HISS run on Sn3CuAu2 (space group No. 182) finished: calculated band gap = 0.00 eV
r2SCAN run on Hg2MgTe3 (space group No. 9), Br_Te (site 1 of 3), substitution level 1/18 (remark: doubtful) finished: substitution energy = -0.04 eV